DFT results

- H_i near the SiO2/4H-SiC(1-100) interface, 1.8 Å from interface 2 in a-SiO2, bonded to 1 O for q = +1 and to 1 O for q = -1: DFT-HSE06 (remark: one site in one model) net spin moment (charge state +1) 0.00 μB, length of the H atom's shortest bond, to O (charge state +1) 1.021 Å, intrinsic atomic orbital (IAO) charge of the H atom (charge state +1) 0.39 e
- interstitial H near the interface of HfO2/SiO2 on Si0.75Ge0.25(001) strained to Si, 0.1 Å into the Si0.75Ge0.25 from interface 1, the upper (001) face of Si0.75Ge0.25 against SiO2, bonded to 1 Ge + 1 Si at charge +1, bonded to 1 Si at charge -1: DFT-HSE06 (remark: one site in one model) net spin moment (charge state +1) 0.00 μB, length of the H atom's shortest bond, to Si (charge state +1) 1.591 Å, intrinsic atomic orbital (IAO) charge of the H atom (charge state +1) -0.15 e
- interstitial H close to the interface of Al2O3 on the As-terminated (001) surface of GaAs, in GaAs at a distance of 1.0 Å from its lower As-terminated (001) interface with Al2O3 (no. 2), 1-fold As-coordinated at q = +1, 1-fold at q = -1: DFT-HSE06 (remark: one site in one model) net spin moment (charge state 0) 1 μB, length of the H atom's shortest bond, to As (charge state 0) 1.524 Å, intrinsic atomic orbital (IAO) charge of the H atom (charge state 0) 0.01 e, largest Hirshfeld spin of one atom, on As (charge state 0) 0.30 μB
- interstitial H near the interface of Si3N4 on Si(001), 0.4 Å into the amorphous Si3N4 from interface 1, bonded to 1 N at charge +1, bonded to 1 Si at charge -1: DFT-HSE06 (remark: one site in one model; its rebonding leaves an atom further out short of a bond) net spin moment (charge state 0) 1 μB, length of the H atom's shortest bond, to Si (charge state 0) 1.490 Å, intrinsic atomic orbital (IAO) charge of the H atom (charge state 0) -0.17 e, largest Hirshfeld spin of one atom, on Si (charge state 0) 0.48 μB
- interstitial H near the interface of orthorhombic Hf0.5Zr0.5O2(100) on amorphous Al2O3, 1.4 Å into the orthorhombic Hf0.5Zr0.5O2 from interface 1, bonded to 1 O + 1 Zr at charge +1, bonded to 2 Hf + 1 Zr at charge -2: DFT-HSE06 (remark: one site in one model) net spin moment (charge state -2) 1 μB, length of the H atom's shortest bond, to Hf (charge state -2) 1.970 Å, intrinsic atomic orbital (IAO) charge of the H atom (charge state -2) -0.18 e, largest Hirshfeld spin of one atom, on Zr (charge state -2) 0.56 μB
- an O vacancy with added F near the interface of SiO2 on the polar faces of GaN, 1.2 Å into the amorphous SiO2 from interface 1, the Ga face, (0001), of GaN against SiO2: DFT-HSE06 (remark: one site in one model) net spin moment (charge state +1) 0.00 μB, length of the F atom's shortest bond, to Si (charge state +1) 1.680 Å, intrinsic atomic orbital (IAO) charge of the F atom (charge state +1) -0.48 e
- V_Ga close to the coherent Al0.5Ga0.5N/GaN(0001) heterointerface, Al0.5Ga0.5N strained to GaN, depth 3.6 Å in GaN, interface 1 = Ga-polar (0001) GaN meeting Al0.5Ga0.5N, 4 N nearest neighbours: DFT-HSE06 (remark: one site in one model; the defect moves or rebonds away from this site) net spin moment (charge state +3) 0.00 μB, shortest distance across the vacancy, N-N (charge state +3) 1.53 Å
- Ge dangling bond (backed by two O and one Ge) with P in place of the Ge near the interface of GeO2 on Ge(001) (model 2), a-GeO2 side of interface 1, d = 1.2 Å: DFT-HSE06 (remark: one site in one model; the defect moves or rebonds away from this site; its depth differs with its charge) net spin moment (charge state +2) 0.00 μB, length of the P atom's shortest bond, to O (charge state +2) 1.533 Å, intrinsic atomic orbital (IAO) charge of the P atom (charge state +2) 1.71 e
- one Cl atom on free-standing graphene with a divacancy whose 4 rim atoms each carry one H, saddle-point configuration for penetration: RPBE-D3(0) on r2SCAN+rVV10 geometries net spin moment 0.99 μB
- interstitial O near the interface of amorphous ZrO2 on amorphous Al2O3, 5.1 Å into the amorphous Al2O3 from interface 2, bonded to 2 O at charge +2, bonded to 3 Al at charge -2: DFT-HSE06 (remark: one site in one model; the defect moves or rebonds away from this site) net spin moment (charge state -1) 1 μB, length of the O atom's shortest bond, to Al (charge state -1) 1.799 Å, intrinsic atomic orbital (IAO) charge of the O atom (charge state -1) -0.89 e, largest Hirshfeld spin of one atom, on O (charge state -1) 0.72 μB
- a Ga dangling bond (backed by three As) with added H near the interface of Al2O3 on In0.5Ga0.5As(110), 1.1 Å into the In0.5Ga0.5As from interface 1, the upper (110) face of In0.5Ga0.5As against Al2O3: DFT-HSE06 (remark: one site in one model) net spin moment (charge state 0) 0.00 μB
- N replacing O near the interface of an amorphous HfO2 layer on amorphous InGa3Zn2O8, a-InGa3Zn2O8 side, 0.1 Å from interface 1, local coordination 2 Hf + 1 In: DFT-HSE06 (remark: one site in one model) net spin moment (charge state 0) 1 μB, length of the N atom's shortest bond, to Zn (charge state 0) 1.950 Å, intrinsic atomic orbital (IAO) charge of the N atom (charge state 0) -0.87 e, largest Hirshfeld spin of one atom, on N (charge state 0) 0.74 μB
- a Ga vacancy near the interface of pseudomorphic In0.5Ga0.5As on InP(001), 2.3 Å into the In0.5Ga0.5As from interface 1, at a site bonded to 4 As: DFT-HSE06 (remark: one site in one model; the defect moves or rebonds away from this site) net spin moment (charge state -1) 0.00 μB, shortest distance across the vacancy, As-As (charge state -1) 2.51 Å
- a Si dangling bond (backed by three Si) with B in place of the Si near the interface of Si2N2O on Si(001), 1.0 Å into the Si from interface 2: DFT-HSE06 (remark: one site in one model) net spin moment (charge state -1) 1 μB, length of the B atom's shortest bond, to Si (charge state -1) 2.046 Å, intrinsic atomic orbital (IAO) charge of the B atom (charge state -1) -0.69 e, largest Hirshfeld spin of one atom, on B (charge state -1) 0.43 μB
- O_i near the interfaces of Hf0.5Zr0.5O2 with a SiO2 interlayer on Si(001), 2.6 Å into the amorphous SiO2 from interface 4, the lower (001) face of Si against SiO2, bonded to 1 O + 1 Si at charge 0: DFT-HSE06 (remark: one site in one model) net spin moment (charge state 0) 0.00 μB, length of the O atom's shortest bond, to O (charge state 0) 1.429 Å, intrinsic atomic orbital (IAO) charge of the O atom (charge state 0) -0.47 e
- N_S + N_S (top–bottom nearest neighbors) in MoS2 (2H, free-standing monolayer): DFT-HSE06 (remark: such sites, shapes and spins missed their lab check) net spin moment (charge +1) 1 μB
- Al vacancy near the SiO2/polar-Al0.25Ga0.75N interfaces, 3.9 Å into Al0.25Ga0.75N from interface 2, N-face Al0.25Ga0.75N (000-1) / SiO2, 4-fold N coordination: DFT-HSE06 (remark: one site in one model; a broken-symmetry spin state) net spin moment (charge state +1) 0.00 μB, shortest distance across the vacancy, N-N (charge state +1) 3.61 Å, largest Hirshfeld spin of one atom, on N (charge state +1) -0.77 μB
- one Se atom on free-standing monolayer h-BN with a four-atom hole (one N and its three neighbours), in its deepest site: HSE06-D3(BJ) on r2SCAN+rVV10 geometries (remark: bonds of the sheet break open) net spin moment 2 μB, size of the largest atomic moment that opposes the main one (in its PAW sphere) 0.54 μB, size of the largest atomic moment (in its PAW sphere) 0.59 μB, calculated gap between the filled and empty levels at Γ (in a periodic sheet of 68 atoms) 1.41 eV
- one Ga atom on a substrate-free InSe single layer with an isolated Se vacancy in the uppermost Se plane, at the lowest-energy site: r2SCAN+rVV10 (remark: a lower state that displaces an atom of the sheet isn't counted) net spin moment 1 μB
- Ge on Hf's site near the interface of monoclinic HfO2(001) on amorphous SiO2, depth 0.5 Å into m-HfO2 measured from interface 2, 7 O neighbours: DFT-HSE06 (remark: one site in one model) net spin moment (charge state +1) 1 μB, length of the Ge atom's shortest bond, to O (charge state +1) 1.697 Å, intrinsic atomic orbital (IAO) charge of the Ge atom (charge state +1) 1.62 e, largest Hirshfeld spin of one atom, on O (charge state +1) 0.69 μB
- C_O with added H near the a-HfO2/a-InGaZnO4 interface, a-InGaZnO4 side of interface 1, d = 3.1 Å: DFT-HSE06 (remark: one site in one model; the passivant doesn't stay bonded at the defect) net spin moment (charge state -1) 0.00 μB
- H_i near a-SiO2 on β-Ga2O3(-201), within amorphous SiO2, 1.6 Å off interface 2, attached to 1 O in charge state q = +1, to 1 Ga in charge state q = -1: DFT-HSE06 (remark: one site in one model; its depth differs with its charge) net spin moment (charge state +1) 0.00 μB, length of the H atom's shortest bond, to O (charge state +1) 0.969 Å, intrinsic atomic orbital (IAO) charge of the H atom (charge state +1) 0.41 e
- single Sn adatom on a freestanding 1T-HfS2 monolayer: DFT-HSE06 (remark: such sites, shapes and spins missed their lab check) net spin moment (charge +2) 0.0 μB, distance from the Sn atom to its nearest neighbour, S (charge +2) 2.64 Å, height of the Sn atom above the sheet's outer atomic plane (charge +2) 1.70 Å, Bader charge of the Sn atom (charge +2) 1.22 e, net spin moment (charge +1) 1 μB, distance from the Sn atom to its nearest neighbour, S (charge +1) 2.62 Å
- C on N's site with added H near the interface of Al2O3 on GaN(0001), depth 6.1 Å in the GaN, N-polar (000-1) face against Al2O3, interface 2: DFT-HSE06 (remark: one site in one model) net spin moment (charge state 0) 0.00 μB
- regular In atom (as a self-trapping site) near the interface of amorphous HfO2 on amorphous In3GaZn2O8, layer: amorphous In3GaZn2O8, distance from interface 2: 6.2 Å, bonded atoms: 4 O: DFT-HSE06 (remark: one site in one model) net spin moment (charge state 0) 0.00 μB
- an N vacancy near the interface of Si3N4 on the polar faces of GaN, 0.8 Å into the GaN from interface 2, the N face, (000-1), of GaN against Si3N4, at a site bonded to 3 Ga + 1 Si: DFT-HSE06 (remark: one site in one model) net spin moment (charge state -3) 0.00 μB, shortest distance across the vacancy, Si-Ga (charge state -3) 2.37 Å
- an O vacancy near the interface of amorphous Al2O3 on bixbyite In2O3(001), 4.8 Å into the bixbyite In2O3 from interface 2, at a site bonded to 4 In: DFT-HSE06 (remark: one site in one model) net spin moment (charge state 0) 0.00 μB, shortest distance across the vacancy, In-In (charge state 0) 3.33 Å
- B-substituted Si dangling-bond site (two Si and one O back-bonds) near the HfSiO4/Si(001) interface, depth 0.7 Å in the Si, upper (001) face against HfSiO4, interface 1: DFT-HSE06 (remark: one site in one model) net spin moment (charge state 0) 0.00 μB, length of the B atom's shortest bond, to O (charge state 0) 1.350 Å, intrinsic atomic orbital (IAO) charge of the B atom (charge state 0) 0.31 e
- interstitial O near the interface of Al2O3 on Ge(001), 0.6 Å into the Ge from interface 2, the lower (001) face of Ge against Al2O3, bonded to 2 Ge at charge 0, bonded to 1 Al + 2 Ge at charge -2: DFT-HSE06 (remark: one site in one model) net spin moment (charge state 0) 0.00 μB, length of the O atom's shortest bond, to Ge (charge state 0) 1.737 Å, intrinsic atomic orbital (IAO) charge of the O atom (charge state 0) -0.80 e
- S_O defect near the amorphous HfO2/1L MoS2 interface, layer: amorphous HfO2, distance from interface 1: 6.0 Å, bonded atoms: 3 Hf: HSE06+D3(BJ) (remark: one site in one model) net spin moment (charge state +1) 1 μB, length of the S atom's shortest bond, to Hf (charge state +1) 2.497 Å, intrinsic atomic orbital (IAO) charge of the S atom (charge state +1) -0.12 e, largest Hirshfeld spin of one atom, on S (charge state +1) 0.61 μB
- 1H-WS2 monolayer (free-standing) with two nearest-possible S vacancies on opposite faces, plus one Cl atom, at the point of landing: rev-vdW-DF2 on r2SCAN+rVV10 geometries net spin moment 1 μB
- interstitial Fe atom located within the sheet of suspended monolayer InSe: DFT-HSE06 (remark: the same atoms are lower as another defect; such sites, shapes and spins missed their lab check) net spin moment (charge +2) 4 μB, distance from the Fe atom to its nearest neighbour, Se (charge +2) 2.40 Å, Bader charge of the Fe atom (charge +2) 0.65 e, net spin moment (charge +1) 3 μB, distance from the Fe atom to its nearest neighbour, Se (charge +1) 2.37 Å, Bader charge of the Fe atom (charge +1) 0.43 e